Simulation summary

GGA-PBEsol gives LiB [P63/mmc] (on the lattice of IrB) an electronic density of states near the Fermi level (within about 0.2 eV) of 0.430 states/eV per atom and an average Fermi velocity of 5.763 10⁵ m/s. LDA gives WPt2 [Cmcm] an electronic density of states near the Fermi level (within about 0.2 eV) of 0.421 states/eV per atom. HSE gives Li3Cu [Pmm2] an electronic density of states near the Fermi level (within about 0.2 eV) of 0.309 states/eV per atom, an average Fermi velocity of 8.368 10⁵ m/s, a Hill shear modulus of 7.99 GPa, a modulus of elasticity (Hill average) of 21.71 GPa, a ν (Hill average) of 0.358 and a polycrystalline P-wave velocity of 4.008 km/s. GFN1-xTB (tight binding) gives CGe3Si3Ta [Pmm2] an electronic density of states near the Fermi level (within about 0.2 eV) of 0.740 states/eV per atom. HSE gives Pb3Si2 [R-3m] an electronic density of states near the Fermi level (within about 0.2 eV) of 0.115 states/eV per atom. GGA-PBEsol gives Cu2PdTi3 [P4/mmm] an electronic density of states near the Fermi level (within about 0.2 eV) of 1.280 states/eV per atom, a direction-averaged Drude plasma frequency of 5.381 eV, an ab-plane unscreened plasma frequency of 5.756 eV, a c-axis Drude plasma frequency of 4.538 eV, a directionally averaged resistivity–mean free path product of 6.102 10⁻¹⁶ Ω m² and a basal-plane ρλ of 5.379 10⁻¹⁶ Ω m². LDA predicts that Al3Ru [Pm-3n] has an electronic density of states near the Fermi level (within about 0.2 eV) of 0.357 states/eV per atom. GGA-PBEsol gives AgAuO2 [Pmmm] an electronic density of states near the Fermi level (within about 0.2 eV) of 0.343 states/eV per atom and an average Fermi velocity of 3.083 10⁵ m/s. optB88-vdW predicts that CaRuZn2 [P4/mmm] has an electronic density of states near the Fermi level (within about 0.2 eV) of 0.495 states/eV per atom and an average Fermi velocity of 2.937 10⁵ m/s. GGA-PBEsol predicts that TaPt8 [I4/mmm] has an electronic density of states near the Fermi level (within about 0.2 eV) of 0.855 states/eV per atom. LDA gives AlAu2Ti [Fm-3m] (lattice fixed to that of Zr2TiAl) an electronic density of states near the Fermi level (within about 0.2 eV) of 0.693 states/eV per atom and an average Fermi velocity of 3.617 10⁵ m/s. HSE predicts that In6Ir [P4/mmm] ((110) plane strained biaxially by +3%, remaining dimensions unchanged) has an electronic density of states near the Fermi level (within about 0.2 eV) of 0.433 states/eV per atom, a strain-induced change in total energy of 14.86 meV per atom and a mean in-plane stress (negative in compression) of 2.897 GPa. LDA predicts that AuZn5 [P-62m] has an electronic density of states near the Fermi level (within about 0.2 eV) of 0.173 states/eV per atom. LDA gives AgCuZnAl [P4mm] an electronic density of states near the Fermi level (within about 0.2 eV) of 0.190 states/eV per atom and an average Fermi velocity of 11.20 10⁵ m/s. r²SCAN gives AgAlNiTi [F-43m] an electronic density of states near the Fermi level (within about 0.2 eV) of 0.519 states/eV per atom, an average Fermi velocity of 3.394 10⁵ m/s, a direction-averaged Drude plasma frequency of 3.351 eV and a directionally averaged resistivity–mean free path product of 16.07 10⁻¹⁶ Ω m². mBEEF gives Zr2InC [R3m] an electronic density of states near the Fermi level (within about 0.2 eV) of 0.271 states/eV per atom and an average Fermi velocity of 5.820 10⁵ m/s. BEEF-vdW predicts that CY2Zn [P63/mmc] has an electronic density of states near the Fermi level (within about 0.2 eV) of 1.075 states/eV per atom. HSEsol+SOC predicts that CuIrTi [Cmcm] has an electronic density of states near the Fermi level (within about 0.2 eV) of 0.498 states/eV per atom. r²SCAN predicts that Cu2HgSe3SnTe [Cm] (under biaxial strain of -0.5% in the (010) plane) has an electronic density of states near the Fermi level (within about 0.2 eV) of 0.059 states/eV per atom, a strain-induced change in total energy of 0.395 meV per atom and a mean in-plane stress (negative in compression) of -0.479 GPa. LAK gives CaCuAl6 [P4/mmm] an electronic density of states near the Fermi level (within about 0.2 eV) of 0.195 states/eV per atom. r²SCAN predicts that MoNb2TaW4 [C2/m] has an electronic density of states near the Fermi level (within about 0.2 eV) of 0.472 states/eV per atom. OFR2 gives Mo2NbSe2Te4 [P3m1] (at a pressure of 3 GPa) an electronic density of states near the Fermi level (within about 0.2 eV) of 0.451 states/eV per atom. LDA predicts that GaH6Y [R-3m] (under biaxial strain of +2% in the (0001) plane) has an electronic density of states near the Fermi level (within about 0.2 eV) of 0.101 states/eV per atom. GGA-PBEsol predicts that BaSrCaFeO5 [Imm2] has an electronic density of states near the Fermi level (within about 0.2 eV) of 0.410 states/eV per atom, a spin polarization near the Fermi level of -88.62 % and a highest spin moment of any atom of 2.248 μ_B. LDA (VWN) gives Ti2PtPd [Cmmm] an electronic density of states near the Fermi level (within about 0.2 eV) of 1.128 states/eV per atom and an average Fermi velocity of 3.719 10⁵ m/s. HISS gives SnTa [I4/mmm] an electronic density of states near the Fermi level (within about 0.2 eV) of 0.533 states/eV per atom and an average Fermi velocity of 4.533 10⁵ m/s. HSE06+D3(BJ) predicts that 2H-tantalum(IV) selenide (-0.8% strain applied along the [1-100] axis) has an electronic density of states near the Fermi level (within about 0.2 eV) of 0.644 states/eV per atom, a strain-induced change in total energy of 0.624 meV per atom and a σ_uniaxial (tensile > 0) of -1.251 GPa. r2SCAN-L predicts that Ru2SiV [Fm-3m] (at a pressure of 10 GPa) (remark: not the ground state) has an electronic density of states near the Fermi level (within about 0.2 eV) of 0.600 states/eV per atom, an average Fermi velocity of 2.033 10⁵ m/s, a spin polarization near the Fermi level of 93.87 % and a highest spin moment of any atom of 0.949 μ_B. HSE predicts that Ca2FN2 [C2/c] has an electronic density of states near the Fermi level (within about 0.2 eV) of 0.149 states/eV per atom. r²SCAN predicts that MgRh2Y2 [Immm] (at a pressure of 6 GPa) has an electronic density of states near the Fermi level (within about 0.2 eV) of 0.488 states/eV per atom. LDA gives Sc3NbO [Pm-3m] an electronic density of states near the Fermi level (within about 0.2 eV) of 1.093 states/eV per atom, a Hill shear modulus of 61.82 GPa, a modulus of elasticity (Hill average) of 158.9 GPa, an elastic stiffness constant C11 of 188.1 GPa, an elastic stiffness constant C12 of 91.10 GPa and an elastic stiffness constant C44 of 72.73 GPa. r2SCAN+SOC predicts that ordered W0.5Mo0.5Pt [Pmm2] has an electronic density of states near the Fermi level (within about 0.2 eV) of 0.641 states/eV per atom and an average Fermi velocity of 3.866 10⁵ m/s.